First-principles data

Crystal & Space group & Case & Theory & E$_f$ [eV/atom] \\
\hline
orthorhombic LaGa$_3$O$_6$ & #62 & - & r2SCAN & -2.5 \\
monoclinic Sr$_2$CdO$_2$I$_2$ & #14 & - & r²SCAN+rVV10 & -2.1 \\
tetragonal BeAl$_2$SiN$_4$ & #82 & - & r2SCAN & -1.5 \\
FeAl2Ge & Pmma & - & r2SCAN & -0.1 \\
rhombohedral La$_3$Rh$_2$Pt & #167 & - & r2SCAN & -1.0 \\
monoclinic MgZrAs$_2$Se$_6$ & #12 & - & r²SCAN+rVV10 & -0.8 \\
BiPtAlSe4 & #11 & - & r²SCAN+rVV10 & -0.6 \\
trigonal Co$_2$Rh & #164 & - & r²SCAN+rVV10 & 0.1 \\
BeCoAlO4 & Pnma & - & r²SCAN+U & -2.5 \\
PoTe2 & P-3m1 & - & r²SCAN+D4 & 0.0 \\
monoclinic Zn$_3$GaN$_3$ & #10 & - & r2SCAN & -0.2 \\
monoclinic AgTa$_2$Te$_4$ & #12 & treated as non-magnetic & r²SCAN+rVV10 & -0.3 \\
triclinic CaAg$_4$O$_3$ & #2 & - & r2SCAN & -0.9 \\
monoclinic Nb$_3$V$_2$Te$_4$ & #10 & - & r2SCAN & -0.4 \\
orthorhombic Li$_5$CuO$_3$ & #66 & - & r2SCAN & -1.7 \\
monoclinic DyNiPtO$_4$ & #14 & - & r²SCAN+U & -2.0 \\
orthorhombic Mg$_2$CoSe$_3$ & #36 & - & r2SCAN & -1.1 \\
Sr2RhSe3F & Pca21 & - & r2SCAN & -2.0 \\
triclinic BaSrZrO$_4$ & #2 & - & r2SCAN & -3.4 \\
cubic YCu$_3$O$_6$ & #206 & - & r2SCAN & -1.3 \\
orthorhombic Ca$_2$VO$_4$ & #64 & - & r²SCAN+U & -3.0 \\
monoclinic Sr$_3$Y$_2$Si$_3$ & #7 & - & r2SCAN & -0.6 \\
hexagonal Co$_2$GaAl & #187 & - & r2SCAN & -0.2 \\
triclinic Al$_2$Ti$_3$O$_5$ & #2 & - & r²SCAN+U & -2.7 \\